Simulation summary

orthorhombic MgVO3 (Cmcm, no. 63), Zn(V) center, doped with 25% zinc | PBEsol+U | cell spin magnetic moment 1 μB | maximum site-projected spin moment 1.009 μB
TaVO5 (Pnma), Cr substituting for V, 1 in 4 | DFT (LDA) | cell spin magnetic moment 1 μB | maximum site-projected spin moment 0.715 μB
hexagonal LiBa2CuP2 (P-6m2, no. 187), Zn(Li) center, 1 out of 4 | TASK (remark: doubtful: the moment doesn't fit the electron count, so bands are partly filled on this k-mesh) | cell spin magnetic moment 0.890 μB | maximum site-projected spin moment 0.087 μB
monoclinic AlTiNbO6 (Cc, no. 9), Ge(Al) center, 1 out of 4 | DFT (r2SCAN) | cell spin magnetic moment 1 μB | maximum site-projected spin moment 0.411 μB